DFT results

According to ωB97M-V//ωB97X-D3(BJ), the gas-phase abstraction Ru(EtCp)(dmpd) + H → Ru(cyclo[C(CHCH3)CHCHCHCH])(dmpd) + H2 (dmpd: 2,4-dimethylpentadienyl) has a κ_Eck at 100 °C for the highest-lying TS of 3.2, a κ_Eck at 200 °C for the highest-lying TS of 2, a κ_Eck at 300 °C for the highest-lying TS of 1.6 and a κ_Eck at 400 °C for the highest-lying TS of 1.4.

According to ωB97M-V//ωB97X-D3(BJ), the gas-phase formation of Ti(NH2NH)F3 and HF from TiF4 and N2H4 by protonolysis has a κ_Eck at 100 °C for the highest-lying TS of 1, a κ_Eck at 200 °C for the highest-lying TS of 1, a κ_Eck at 300 °C for the highest-lying TS of 1 and a κ_Eck at 400 °C for the highest-lying TS of 1.

According to ωB97M-V//ωB97X-D3(BJ), the gas-phase formation of MoO(OOH)Cl3 and HCl from MoOCl4 and H2O2 by protonolysis has a κ_Eck at 100 °C for the highest-lying TS of 1.6, a κ_Eck at 200 °C for the highest-lying TS of 1.3, a κ_Eck at 300 °C for the highest-lying TS of 1.2 and a κ_Eck at 400 °C for the highest-lying TS of 1.2.

At the ωB97M-V//ωB97X-D3(BJ) level, the vapor-phase ligand metathesis of NbCl5 with SiH2Cl2 giving NbHCl4 and SiHCl3 shows a κ_Eck at 100 °C for the highest-lying TS of 1, a κ_Eck at 200 °C for the highest-lying TS of 1, a κ_Eck at 300 °C for the highest-lying TS of 1 and a κ_Eck at 400 °C for the highest-lying TS of 1.

According to ωB97M-V//ωB97X-D3(BJ), the gas-phase reaction Si(CH3)2(N(CH3)2)2 + HOSiH2OSiH2OH → Si(CH3)2(N(CH3)2)(OSiH2OSiH2OH) + HN(CH3)2 (path: proton relay through the neighboring OH; second reactant: a molecular model of a pair of neighbouring silanols; surface modeled: silica) has a κ_Eck at 100 °C for the highest-lying TS of 1, a κ_Eck at 200 °C for the highest-lying TS of 1, a κ_Eck at 300 °C for the highest-lying TS of 1 and a κ_Eck at 400 °C for the highest-lying TS of 1.

According to ωB97M-V//ωB97X-D3(BJ), the gas-phase reaction CH3C(O)OH + SiCl(OSiH3)3 → HCl + Si(OSiH3)3(OC(O)(CH3)) (second reactant: a molecular model of a chloride; surface modeled: silica) has a κ_Eck at 100 °C for the highest-lying TS of 1, a κ_Eck at 200 °C for the highest-lying TS of 1, a κ_Eck at 300 °C for the highest-lying TS of 1 and a κ_Eck at 400 °C for the highest-lying TS of 1.

At the ωB97M-V//ωB97X-D3(BJ) level, the gas-phase protolysis Ir(MeCp)(cod) + HI → Ir(cod)I + MeCpH (MeCpH: 1-methylcyclopentadiene, cod: 1,5-cyclooctadiene) shows a κ_Eck at 100 °C for the highest-lying TS of 1, a κ_Eck at 200 °C for the highest-lying TS of 1, a κ_Eck at 300 °C for the highest-lying TS of 1 and a κ_Eck at 400 °C for the highest-lying TS of 1.

According to ωB97M-V//ωB97X-D3(BJ), the gas-phase reaction Hf(CH3O)(MeCp)2(CH3) + Si(OH)(NH2)3 → Hf(OSi(NH2)3)(CH3O)(MeCp)2 + CH4 (second reactant: a molecular model of a silanol on nitride; surface modeled: silicon nitride) has a κ_Eck at 100 °C for the highest-lying TS of 1.2, a κ_Eck at 200 °C for the highest-lying TS of 1.1, a κ_Eck at 300 °C for the highest-lying TS of 1.1 and a κ_Eck at 400 °C for the highest-lying TS of 1.1.

According to ωB97M-V//ωB97X-D3(BJ), the gas-phase reaction HfCpCl3 + Si(OCH3)(OSiH3)3 → Hf(OSi(OSiH3)3)CpCl2 + CH3Cl (second reactant: a molecular model of a methoxy group; surface modeled: silica) has a κ_Eck at 100 °C for the highest-lying TS of 1.3, a κ_Eck at 200 °C for the highest-lying TS of 1.2, a κ_Eck at 300 °C for the highest-lying TS of 1.1 and a κ_Eck at 400 °C for the highest-lying TS of 1.1.

At the ωB97M-V//ωB97X-D3(BJ) level, the gas-phase addition VOCl3 + CH3OH → V(CH3O)(OH)Cl3 shows a κ_Eck at 100 °C for the highest-lying TS of 5.5, a κ_Eck at 200 °C for the highest-lying TS of 2.6, a κ_Eck at 300 °C for the highest-lying TS of 1.9 and a κ_Eck at 400 °C for the highest-lying TS of 1.6.

At the ωB97M-V//ωB97X-D3(BJ) level, the gas-phase silylation TaCl5 + SiH4 → Ta(SiH3)Cl4 + HCl shows a κ_Eck at 100 °C for the highest-lying TS of 1, a κ_Eck at 200 °C for the highest-lying TS of 1, a κ_Eck at 300 °C for the highest-lying TS of 1 and a κ_Eck at 400 °C for the highest-lying TS of 1.

According to ωB97M-V//ωB97X-D3(BJ), the gas-phase silylation Cu(P(CH3)3)(acac) + SiH4 → Cu(P(CH3)3)(SiH3) + Hacac (Hacac: acetylacetone (enol), acac: acetylacetonate) has a κ_Eck at 100 °C for the highest-lying TS of 3.1, a κ_Eck at 200 °C for the highest-lying TS of 2, a κ_Eck at 300 °C for the highest-lying TS of 1.6 and a κ_Eck at 400 °C for the highest-lying TS of 1.4.

At the ωB97M-V//ωB97X-D3(BJ) level, the gas-phase ligand exchange Ta(CH3)3Cl2 + SiH2Cl2 → Ta(CH3)2Cl3 + SiH2ClCH3 shows a κ_Eck at 100 °C for the highest-lying TS of 1, a κ_Eck at 200 °C for the highest-lying TS of 1, a κ_Eck at 300 °C for the highest-lying TS of 1 and a κ_Eck at 400 °C for the highest-lying TS of 1.

At the ωB97M-V//ωB97X-D3(BJ) level, the gas-phase oxidative addition of N2H4 to Ru(CO)3 to form Ru(NH2)2(CO)3 (remark: spin-contaminated) shows a κ_Eck at 100 °C for the highest-lying TS of 0.99, a κ_Eck at 200 °C for the highest-lying TS of 0.95, a κ_Eck at 300 °C for the highest-lying TS of 0.93 and a κ_Eck at 400 °C for the highest-lying TS of 0.93.

According to ωB97M-V//ωB97X-D3(BJ), the gas-phase reaction CH3CH2SH + cyclo[OSiH2OSiH2OSiH2] → CH3CH2SSiH2OSiH2OSiH2OH (second reactant: a molecular model of a siloxane ring of three Si; surface modeled: silica) has a κ_Eck at 100 °C for the highest-lying TS of 1.1, a κ_Eck at 200 °C for the highest-lying TS of 1.1, a κ_Eck at 300 °C for the highest-lying TS of 1 and a κ_Eck at 400 °C for the highest-lying TS of 1.

At the ωB97M-V//ωB97X-D3(BJ) level, the gas-phase formation of Al(CH3)ClI and CH4 from Al(CH3)2Cl and HI by protonolysis shows a κ_Eck at 100 °C for the highest-lying TS of 1.3, a κ_Eck at 200 °C for the highest-lying TS of 1.2, a κ_Eck at 300 °C for the highest-lying TS of 1.1 and a κ_Eck at 400 °C for the highest-lying TS of 1.1.

According to ωB97M-V//ωB97X-D3(BJ), the gas-phase reaction SiCl3(CH2CH2CH3) + Si(OH)(OSiH3)3 → Si(OSiH3)3(OSiCl2(CH2CH2CH3)) + HCl (second reactant: a molecular model of a lone silanol; surface modeled: silica) has a κ_Eck at 100 °C for the highest-lying TS of 1, a κ_Eck at 200 °C for the highest-lying TS of 1, a κ_Eck at 300 °C for the highest-lying TS of 1 and a κ_Eck at 400 °C for the highest-lying TS of 1.

According to ωB97M-V//ωB97X-D3(BJ), gas-phase silyl group transfer between MoO2Br2 and SiH4 producing MoO2(SiH3)Br and HBr has a κ_Eck at 100 °C for the highest-lying TS of 1.1, a κ_Eck at 200 °C for the highest-lying TS of 1.1, a κ_Eck at 300 °C for the highest-lying TS of 1.1 and a κ_Eck at 400 °C for the highest-lying TS of 1.

At the ωB97M-V//ωB97X-D3(BJ) level, the vapor-phase ligand metathesis of CrO2Cl2 with Al(CH3)3 giving CrO2(CH3)Cl and Al(CH3)2Cl shows a κ_Eck at 100 °C for the highest-lying TS of 1, a κ_Eck at 200 °C for the highest-lying TS of 1, a κ_Eck at 300 °C for the highest-lying TS of 1 and a κ_Eck at 400 °C for the highest-lying TS of 1.

According to ωB97M-V//ωB97X-D3(BJ) (ωB97X-V for some structures), the gas-phase oxidative addition MoCp(CO)(NO) + CH4 → MoH(CH3)Cp(CO)(NO) has a κ_Eck at 100 °C for the highest-lying TS of 1, a κ_Eck at 200 °C for the highest-lying TS of 0.98, a κ_Eck at 300 °C for the highest-lying TS of 0.97 and a κ_Eck at 400 °C for the highest-lying TS of 0.97.

According to ωB97M-V//ωB97X-D3(BJ), the gas-phase reaction SiCl(CH3)3 + Si(OH)(OSiH3)3 → Si(CH3)3(OSi(OSiH3)3) + HCl (second reactant: a molecular model of a lone silanol; surface modeled: silica) has a κ_Eck at 100 °C for the highest-lying TS of 1, a κ_Eck at 200 °C for the highest-lying TS of 1, a κ_Eck at 300 °C for the highest-lying TS of 1 and a κ_Eck at 400 °C for the highest-lying TS of 1.

At the ωB97M-V//ωB97X-D3(BJ) level, the vapor-phase ligand metathesis of Si(OCH3)4 with BH3 giving SiH(OCH3)3 and BH2OCH3 shows a κ_Eck at 100 °C for the highest-lying TS of 1, a κ_Eck at 200 °C for the highest-lying TS of 1, a κ_Eck at 300 °C for the highest-lying TS of 1 and a κ_Eck at 400 °C for the highest-lying TS of 1.

At the ωB97M-V//ωB97X-D3(BJ) level, the gas-phase abstraction Ru(PhEt)(chd) + CH3 → Ru(cyclo[C(CHCH3)CHCHCHCHCH])(chd) + CH4 (PhEt: ethylbenzene, chd: 1,3-cyclohexadiene) shows a κ_Eck at 100 °C for the highest-lying TS of 9.1, a κ_Eck at 200 °C for the highest-lying TS of 3.6, a κ_Eck at 300 °C for the highest-lying TS of 2.4 and a κ_Eck at 400 °C for the highest-lying TS of 1.8.

At the ωB97M-V//ωB97X-D3(BJ) level, the gas-phase abstraction Ni(tmeda)Cl2 + CH3 → Ni(tmeda)Cl + CH3Cl (tmeda: tetramethylethylenediamine) (remark: spin-contaminated) shows a κ_Eck at 100 °C for the highest-lying TS of 1.3, a κ_Eck at 200 °C for the highest-lying TS of 1.2, a κ_Eck at 300 °C for the highest-lying TS of 1.1 and a κ_Eck at 400 °C for the highest-lying TS of 1.1.